First-principles data

fcc aluminium; SCAN; N(EF) 0.404 states/eV per atom; mean carrier speed at the Fermi energy 14.49 10⁵ m/s
ordered Ga₁.₅Al₀.₅O₃ (space group No. 8), +2% uniaxial strain along [010]; PET-MAD-S 1.6+D3(BJ) (machine-learned potential); strain energy per atom 3.543 meV atom⁻¹; σ_uniaxial (tensile > 0) 5.584 GPa
CoPt₂NiGe₄ (space group No. 6); r2SCAN; electronic density of states near the Fermi level (within about 0.2 eV) 0.354 states/eV per atom
silver thioaluminate (space group No. 156), +2% uniaxial strain along [1-100]; PBE0@PBE; calculated lowest direct bandgap 3.731 eV; vs experimental value: unstrained AgAlS2 (chalcopyrite, I-42d): band gap = 3.13 eV
W₃Ta (space group No. 10); r2SCAN; electronic density of states near the Fermi level (within about 0.2 eV) 0.326 states/eV per atom; mean carrier speed at the Fermi energy 7.683 10⁵ m/s
In6AlP4As3 (space group R3m); PET-OMat-S (machine-learned potential); volume per atom 26.9 Å³ per atom
TlAsI₄ (space group No. 65); PBEsol; E_f -0.45 eV/atom
Cu3P (space group P-3m1); PBEsol; electronic density of states near the Fermi level (within about 0.2 eV) 0.253 states/eV per atom
AuAgIn8 (space group C222); MACE-MPA-0 (machine-learned potential); volume per atom 25.8 Å³ per atom
ZrCrN₂ (space group No. 187); PBE; unit-cell parameter a 3.064 Å; c lattice constant 5.211 Å
wurtzite aluminium arsenide (space group No. 186), +1.2% biaxial strain in the (10-10) plane; HSE06@PBE; calculated band gap Eg 2.22 eV; vs experimental value: unstrained AlAs (phase not stated): band gap = 2.24 eV (4 K)
K₃PS₂Se₂ (space group No. 42); PBE (remark: without LO-TO splitting); highest-frequency Γ mode without LO–TO splitting 527 1/cm
La₂TiVO₆ (space group No. 225); PBEsol (remark: doubtful); E_f -3.16 eV/atom
Tc₂N (space group No. 194); PET-MAD-S 1.6 (machine-learned potential); E_f -0.24 eV/atom
ordered CuBr₀.₅I₀.₅ (space group No. 160); PBE; volume per atom 25.7 Å³ per atom
pyrite-type SnO2 (space group Pa-3), at 6 GPa; HSE06@PBE; calculated band gap Eg 2.50 eV; vs experimental value: SnO2 (tetragonal) at ambient pressure: band gap = 3.6 eV (bulk value)